First-principles data

- Al2Fe3Si3 (space group #2), sodium interstitial: DFT-r2SCAN (remark: with one Al atom pushed out of its site, with the framework broken) binding energy of one added Na atom -4.73 eV
- alpha-Al2O3 (space group R-3c), interstitial Na: DFT-r2SCAN (remark: may include the filling of a band) binding energy of one added Na atom -7.33 eV, voltage for one added Na atom -7.33 V